First-principles data

[SCAN] PdSe2 in Pa-3, Cu substituting for Pd, 25% Cu: mean density of states in a window of roughly ±0.4 eV centred on E_F = 0.555 states/eV per atom
[PET-OMat-S (machine-learned potential)] K5Cl3Br2 in C2/m: polycrystalline shear modulus in the Voigt-Reuss-Hill approximation = 8.36 GPa, aggregate Young's modulus Y (VRH) = 21.09 GPa
[PBEsol] TiZr, (100)-oriented film, approximately 8 Å in thickness, {11-20}-oriented in the parent hexagonal frame, vanadium in place of the outermost titanium: mean density of states in a window of roughly ±0.2 eV centred on E_F = 1.220 states/eV per atom, spin polarization ratio near the Fermi energy = -1.30 %, largest on-site spin moment = 1.713 μB
[HSE06@PBE] Pb3Cd2S3Te2 in No. 8, neutral Pb-on-Cd antisite defect (PbCd) (next to 6 Te), supercell of 30 atoms: calculated largest energy gap near the Fermi level = 1.153 eV, calculated HOMO-LUMO gap = 1.153 eV
[r2SCAN] HfCoNiSi2(010) surface in No. 12, thickness t = 7.4 Å: calculated band gap = 0.00 eV
[LAK] Ti5C2N3 in No. 139, W-for-Ti substitution (WTi) (next to 1 C and 5 N), W doping level: 20%: mean density of states in a window of roughly ±0.4 eV centred on E_F = 0.396 states/eV per atom
[SCAN] B1 lead selenide(001) surface, thickness t = 9.3 Å: E_vac − E_CBM = 3.69 eV [observed: PbSe (Fm-3m): electron affinity 4.2 eV]
[PBE0@PBE] Sn2SSe3 in No. 11, ultrathin sheet, 1 monolayer (remark: doubtful): E_vac − E_CBM = 4.81 eV